Calculated properties

trigonal BSe [P-3m1], sheet, 1 monolayer | HSE06+D3 | calculated energy gap 3.88 eV
tetragonal MgPtIn (1 0 0) surface [I4mm], film thickness 8.7 Å | HSE06 hybrid DFT | workfunction 3.85 eV
Mo3S3SeTe2 [Cm], sheet, 2 layers | rVV10 (remark: doubtful) | electron affinity 3.73 eV
rhombohedral SrIrZn2 (11-20) surface [R-3m], film thickness 4.3 Å | DFT (PBEsol) | workfunction 3.14 eV